Simulation summary

Formula	Symmetry	Case	Theory	Result
HfB	Cmcm, orthorhombic	same cell size and shape as NbB	HSEsol+SOC	electronic DOS in a window of about ±0.2 eV centered on the Fermi energy 0.395 states/eV per atom; mean carrier speed at the Fermi energy 5.446 10⁵ m/s
D022 VNi3	I4/mmm	-0.75% biaxial strain in the (001) plane	PBEsol	electronic DOS in a window of about ±0.2 eV centered on the Fermi energy 0.669 states/eV per atom; mean carrier speed at the Fermi energy 2.748 10⁵ m/s; E_strain 1.381 meV per atom; direction-averaged in-plane stress σ_ip (positive for tension) -2.681 GPa
IrIn6	P4/mmm, tetragonal	+3% (110) biaxial strain	PBEsol	electronic DOS in a window of about ±0.2 eV centered on the Fermi energy 0.469 states/eV per atom; direction-averaged in-plane stress σ_ip (positive for tension) 1.957 GPa
HfTi2In3	P-3m1, trigonal	-	HSE06	electronic DOS in a window of about ±0.2 eV centered on the Fermi energy 0.601 states/eV per atom